First-principles data

1. CH$_2$N(CH$_2$)CH$_2$ adsorbed on Al/Cu-terminated η2-CuAl(001) (axes b < c < a): rev-vdW-DF2 shortest bond from adsorbate C to surface Al 2.08 Å, longest C-N bond length within the adsorbate 1.43 Å